Simulation summary

At the PET-MAD-S 1.6 (machine-learned potential) level, Ti₂CuAl (Pmmm) (at a pressure of 4 GPa) shows a volume of 14.4 Å³ per atom.